Simulation summary

Q: What does r2SCAN+rVV10, for the best-conducting or the mean polarisation give for HfCuSi2 in P4/nmm?
A: The energy of the lowest plasmon for the best-conducting or the mean polarisation is 18.83 eV.

Task: estimate the r2SCAN, for the best-conducting or the mean polarisation result for Y3Mg3Pt4Au2 in P-3m1 (remark: above a zero of ε1 at 3.08 eV that is too damped to count).
Answer: energy of the lowest plasmon for the best-conducting or the mean polarisation 12.46 eV

Q: What does PBEsol, for the best-conducting or the mean polarisation give for ZnB2N2 in P-3m1 (wavelength: 633, thickness: 10)?
A: The energy of the lowest plasmon for the best-conducting or the mean polarisation is 1.64 eV.

Task: estimate the r2SCAN, for the best-conducting or the mean polarisation result for Pt3CuAl8 in R-3m (wavelength: 532, thickness: 10) (remark: above a zero of ε1 at 2.97 eV that is too damped to count).
Answer: energy of the lowest plasmon for the best-conducting or the mean polarisation 17.89 eV

Task: estimate the r2SCAN+rVV10, for the best-conducting or the mean polarisation result for Na2TiNiH6 in P4/mmm.
Answer: energy of the lowest plasmon for the best-conducting or the mean polarisation 8.59 eV

Task: estimate the r2SCAN, for the best-conducting or the mean polarisation result for CaIn in Pm-3m.
Answer: energy of the lowest plasmon for the best-conducting or the mean polarisation 10.61 eV

Task: estimate the PBEsol, for the best-conducting or the mean polarisation result for ordered PtIn1.5Al0.5 in I-42d (wavelength: 633, thickness: 10) (remark: above a zero of ε1 at 2.54 eV that is too damped to count).
Answer: energy of the lowest plasmon for the best-conducting or the mean polarisation 13.50 eV

Task: estimate the r2SCAN, for the best-conducting or the mean polarisation result for Li2MgPb3 in P4/mmm (wavelength: 413, thickness: 10).
Answer: energy of the lowest plasmon for the best-conducting or the mean polarisation 12.76 eV

Q: What does r2SCAN+rVV10, for the best-conducting or the mean polarisation give for RbTlCl in Cmcm?
A: The energy of the lowest plasmon for the best-conducting or the mean polarisation is 3.66 eV.

Task: estimate the r2SCAN, for the best-conducting or the mean polarisation result for Sr2GaSi3 in P-6m2.
Answer: energy of the lowest plasmon for the best-conducting or the mean polarisation 13.25 eV

Q: What does r2SCAN, for the best-conducting or the mean polarisation give for CsAu3 in R-3?
A: The energy of the lowest plasmon for the best-conducting or the mean polarisation is 6.02 eV.

Task: estimate the r2SCAN, for the best-conducting or the mean polarisation result for NaSb in P4/mmm.
Answer: energy of the lowest plasmon for the best-conducting or the mean polarisation 3.67 eV